DFT results

At the DFT-HSE06 level, Si on Hf's site next to Ti on Hf's site in HfO2 (Pca21) (charge +1, spin 1/2, about C1 symmetry, nucleus: O with 3 Hf at 2.00 to 2.23 Å, 2.79 Å from the atom with the most spin) (remark: a lower, rearranged state exists; the electron may be partly the host's own) shows a ¹⁷O isotropic hyperfine coupling constant of -6.86 MHz, a ¹⁷O dipolar hyperfine coupling T (A∥ = a_iso + 2T) of -6.09 MHz, an electric quadrupole interaction constant eQV_zz/h of O-17 of 1.85 MHz, an asymmetry parameter of the electric-field-gradient (EFG) tensor of 0.46, a N↑ − N↓ in the atom's Voronoi cell of 0.033 electrons and a s-projected spin magnetization within the atom's PAW sphere of 0.001 electrons.

At the r2SCAN on HSE06 geometries level, N on O's site next to N on O's site in monoclinic ZrO2 (P21/c) (charge +1, spin 1/2, on the O site with 3 Zr at a mean 2.09 Å and the O site with 3 Zr at a mean 2.09 Å, about C1 symmetry, nucleus: O with 3 Zr at 2.06 to 2.12 Å, 2.74 Å from the atom with the most spin) (remark: in a test radical the isotropic part was over 25% off the all-electron value) shows a ¹⁷O isotropic hyperfine coupling constant of -7.23 MHz and a ¹⁷O dipolar hyperfine coupling T (A∥ = a_iso + 2T) of -3.34 MHz.

According to DFT-HSE06, substitutional Ir on the Al site (Ir(Al)) in corundum (Al2O3) (charge +2, spin 1, about C1 symmetry, nucleus: O with 1 Ir at 1.87 Å and 3 Al at 1.92 to 2.12 Å, 1.87 Å from the atom with the most spin) has a ¹⁷O isotropic hyperfine coupling constant of -10.5 MHz, a ¹⁷O dipolar hyperfine coupling T (A∥ = a_iso + 2T) of 11.1 MHz, an electric quadrupole interaction constant eQV_zz/h of O-17 of -3.81 MHz, an asymmetry parameter of the electric-field-gradient (EFG) tensor of 0.45, a N↑ − N↓ in the atom's Voronoi cell of 0.250 electrons and a s-projected spin magnetization within the atom's PAW sphere of 0.004 electrons.

According to DFT-HSE06, substitutional Y on the Zr site (Y(Zr)) in ordered Hf0.5Zr0.5O2 (Pc, No. 7) (polar orthorhombic phase, Hf and Zr in alternate (001) planes, charge 0, spin 1/2, about C1 symmetry, nucleus: O with 2 Hf at 2.05 to 2.28 Å and 1 Zr at 2.18 Å, 2.39 Å from the atom with the most spin) (remark: a lower, rearranged state exists) has a ¹⁷O isotropic hyperfine coupling constant of -36.1 MHz, a ¹⁷O dipolar hyperfine coupling T (A∥ = a_iso + 2T) of -43.6 MHz, an electric quadrupole interaction constant eQV_zz/h of O-17 of -4.34 MHz, an asymmetry parameter of the electric-field-gradient (EFG) tensor of 0.44, a N↑ − N↓ in the atom's Voronoi cell of 0.265 electrons and a s-projected spin magnetization within the atom's PAW sphere of 0.006 electrons.

According to PBEsol on HSE06 geometries, substitutional Ge on the Y site (Ge(Y)) in bixbyite Y2O3 (charge 0, spin 1/2, on the Y site with 6 O at a mean 2.28 Å, about C3 symmetry, nucleus: O with 1 Ge at 1.89 Å and 3 Y at 2.35 to 2.46 Å, 1.89 Å from the atom with the most spin, mean of 3 alike) (remark: this charge is never the stable one) has a ¹⁷O isotropic hyperfine coupling constant of -49.0 MHz, a ¹⁷O dipolar hyperfine coupling T (A∥ = a_iso + 2T) of -12.6 MHz, an electric quadrupole interaction constant eQV_zz/h of O-17 of -4.64 MHz and a N↑ − N↓ in the atom's Voronoi cell of 0.086 electrons.